Computed values

crystal; symmetry; case; theory; remark; result
h-boron nitride; -; carbon–boron complex (C_N–B_N), at the measured lattice, charge +1, atom: N with 3 B at 1.45 to 1.49 Å, 2.8 Å from the defect; r²SCAN; -; "N Bader charge q (ground state) -2.18 e; N Bader charge variation ΔQ with respect to the perfect lattice 0.04 e"
bilayer of GaSe-type Ga2SSe (S-Ga-Ga-Se from the bottom) on HfS2 in AbC CaaC stacking; -; sites lettered from the bottom, anions in capitals, strained to a common lattice; r2SCAN+rVV10; not checked against measurements; "energy relative to AbC AbbA stacking 70.73 meV per unit cell; spacing of the atomic planes bounding the van der Waals gap 3.707 Å; electrostatic potential of the top vacuum region relative to the bottom one 302.4 mV"
As dangling bond with one As, one Ga and one In back-bond near the Al2O3/As-terminated In0.5Ga0.5As(001) interface; -; 1.3 Å into the In0.5Ga0.5As from interface 1, the upper As-terminated (001) face of In0.5Ga0.5As against Al2O3, total charge -1, reaction: As-H → bare As + H in a nearby bond; r²SCAN; "one path at one site in one model; the bonds that change differ from those named; an end point may not be fully relaxed; may include a change elsewhere in the stack; the path dips below its end; not checked against measurements"; energy of the final state relative to the neutral passivated site alone and an electron at the conduction edge of In0.5Ga0.5As 0.81 eV
clean rutile TiO2(110) slab; -; ordered monolayer of the carboxylic acid C8H8O2 (R-COOH → RCOO* + H*, R = benzyl, H* on a surface anion), 5.23 molecules per nm², 2 per cell; rev-vdW-DF2; "not checked against measurements; sensitive to the slab's thickness; not every molecule is bonded to the surface; protons moved, so the layer isn't quite the equation's product"; "average reaction energy per adsorbate (uncoated surface and gas as reference, negative = favourable) -1.54 eV; area-normalised energy of reaction between the uncoated substrate and the vapour (negative when exothermic) -8.1 eV/nm²"
polar orthorhombic (Pca21) HfO2 with Si on 3.12% of the cation sites and Ce on 3.12% of the cation sites; -; stress-free, one quasi-random Hf30SiCeO64 cell, single domain, axis 1 the long one and 3 along the polarization as counted from fluorite; r2SCAN+rVV10; not checked against measurements; "stress-form piezoelectric constant (e33) -1.56 C/m²; stress-form piezoelectric constant (e31) -1.92 C/m²; stress-form piezoelectric constant (e32) -1.51 C/m²; stress-form piezoelectric constant (e15) -0.34 C/m²; stress-form piezoelectric constant (e24) 0.73 C/m²"
hydroxylated monoclinic HfO2(-111) surface (2.3 terminal OH/nm², 2.3 bridging OH/nm²); -; "C atom (bonded to 3 H and C; 1.6 Å above the adsorbate-free surface's top heavy atom) of intact adsorbed Hf(NEt2)4, coverage 0.57 per nm²"; PBEsol ΔSCF on r2SCAN+rVV10 geometries; "its lab check passed, but had no case like this; at best metastable, as a reacted form is lower"; BE(C 1s) relative to E_vac of the surface prior to adsorption (single-line experimental calibration) 289.70 eV
amorphous In-Ga-Zn oxide (In:Ga:Zn = 1:1:2); -; "O atom (neighbours Ga at 1.87 Å (which has 4 O), Zn at 2.00 Å (4 O), In at 2.04 Å (4 O); 2.48 Å from the defect) at an O vacancy (charge +2; the missing O was bonded to 1 In, 1 Ga and 1 Zn; nearest metals In at 2.2 Å, Ga at 2.3 Å, Zn at 2.4 Å, Zn at 3.2 Å and Zn at 3.3 Å)"; LAK with a full core hole on r2SCAN geometries; "such values missed their lab check; a learned potential made the glass"; "change in oxygen K-edge X-ray absorption onset energy from that of the same atom without the defect -1.41 eV; O K-edge NEXAFS centroid shift referenced to the same atom without the defect -0.28 eV"
tetragonal strontium titanium trioxide; I4/mcm; iridium atom occupying a titanium lattice site (Ir_Ti), charge 0, spin 1/2, about C1 symmetry, nucleus: Ti with 6 O at 1.88 to 2.03 Å, 3.91 Å from the atom with the most spin, mean of 2 alike; PBEsol on HSE06 geometries; "not checked against measurements; some of the distortion may be the host's own"; ⁴⁷Ti quadrupolar coupling constant -6.62 MHz
La,Nb-codoped polar orthorhombic HfO2 (Pca2₁) with 6.25% La and 6.25% Nb on the cation sites; -; clamped to the polar phase's (001) plane at +2% biaxial strain, in its own lowest orientation, one quasi-random Hf28La2Nb2O64 cell; r2SCAN+rVV10; -; "Bader charge of La (average) 2.15 e; Bader charge of Hf (average) 2.73 e; Bader charge of Nb (average) 2.87 e; Bader charge of O (average) -1.35 e"
gallium monophosphide (GaP); F-43m; nickel on the gallium sublattice at the P-core 30° Shockley partial dislocation, Burgers vector 1/6⟨112⟩, line along ⟨110⟩, glide plane (111), core structure: glide set, with its core atoms paired along the line, one defect per 15.4 Å of line; HSE06 on r2SCAN geometries; "not checked against measurements; one charge is missing in this method"; "ε(0/-1) − E_VBM in the bulk 0.38 eV; ε(-1/-2) − E_VBM in the bulk 1.64 eV"
amorphous In-Ga-Zn-O (In:Ga:Zn = 2:1:3); -; "Zn atom (bonded to 4 O; to 5 O without the defect; 3.26 Å from the defect) at interstitial H (charge -1; as H on metal; nearest metals Zn at 1.7 Å, In at 1.8 Å, Zn at 2.7 Å, Zn at 2.8 Å and Zn at 3.0 Å)"; r²SCAN; "not checked against measurements; a learned potential made the glass; usually not the lowest form at this charge; includes a lasting rearrangement of the glass; without the cell's charged background, about 0.2 eV higher per unit of positive charge; with the core hole its sign may differ"; "initial-state contribution to the Zn 1s binding energy shift from the average over Zn atoms in the defect-free film 0.09 eV; defect-induced initial-state shift in the Zn 1s binding energy of the same atom 0.33 eV"
4H-carborundum; -; gallium–chlorine complex (Ga_Si–Cl_C), 4H polytype, charge +1, spin 1/2, on the hexagonal site of C and the hexagonal site of Si, about Cs symmetry, nucleus: Ga with 3 C at 1.93 Å and 1 Cl at 2.36 Å, part of the defect, 3.9 Å from the atom with the most spin; PBEsol on HSE06 geometries; "rough, as it's sensitive to the k-mesh; the isotropic part lacks core polarization"; "isotropic hf interaction constant a of ⁶⁹Ga 8.91 MHz; axial hyperfine coupling constant b of ⁶⁹Ga (with A∥ = a + 2b) 0.14 MHz"